Simulation summary

transition-state theory on rev-vdW-DF2//r2SCAN+rVV10 run on clean W(110) surface, bis(acetylacetonato)dioxomolybdenum adsorbed on a full inhibitor layer of acetylacetone (enol) (bound by Hacac → C5H7O2* + ½ H2; 2.7 per nm²), 1.48 nm² of surface per supercell (remark: not checked against measurements; with estimated vibrations) finished: Arrhenius activation energy of molecular desorption (250 °C) = 0.63 eV, log10 of the rate constant of molecular desorption in s⁻¹ (150 °C) = 11.0, log10 of the rate constant of molecular desorption in s⁻¹ (250 °C) = 12.4
transition-state theory on optB88-vdW//r2SCAN+rVV10 run on clean Cu(111) surface, HfCl4 adsorbed on a full inhibitor layer of imidazole (bound by imidazole → C3H3N2* + ½ H2; 6.1 per nm²), less one molecule per cell,, 1.48 nm² of surface per supercell (remark: not checked against measurements; with estimated vibrations) finished: Arrhenius activation energy of molecular desorption (250 °C) = 0.87 eV, log10 of the rate constant of molecular desorption in s⁻¹ (150 °C) = 6.4, log10 of the rate constant of molecular desorption in s⁻¹ (250 °C) = 8.4, log10 of the rate constant of molecular desorption in s⁻¹ (350 °C) = 9.8
transition-state theory on optB88-vdW//r2SCAN+rVV10 run on amorphous HfO2 with 6.7 OH/nm², HfCl4 adsorbed on a full inhibitor layer of butylamine (bound by BuNH2 + OH* → C4H10N* + H2O; 4.2 per nm²), 1.19 nm² of surface per supercell (remark: not checked against measurements; it binds more strongly between the inhibitors; one patch of a glass that a learned potential made; rates may be too high at low temperature; with estimated vibrations) finished: Arrhenius activation energy of molecular desorption (250 °C) = 0.74 eV, log10 of the rate constant of molecular desorption in s⁻¹ (150 °C) = 9.4, log10 of the rate constant of molecular desorption in s⁻¹ (250 °C) = 11.1, log10 of the rate constant of molecular desorption in s⁻¹ (350 °C) = 12.2
transition-state theory on r2SCAN+rVV10 run on clean Mo(110) surface, AlCl3 adsorbed on a full inhibitor layer of butanethiol (bound by BuSH → C4H9S* + ½ H2; 5.9 per nm²), less one molecule per cell,, 1.54 nm² of surface per supercell (remark: not checked against measurements; it binds more strongly between the inhibitors; with estimated vibrations) finished: Arrhenius activation energy of molecular desorption (250 °C) = 0.40 eV, log10 of the prefactor of molecular desorption in s⁻¹ (250 °C) = 16.9, log10 of the rate constant of molecular desorption in s⁻¹ (150 °C) = 12.1, log10 of the rate constant of molecular desorption in s⁻¹ (250 °C) = 13.0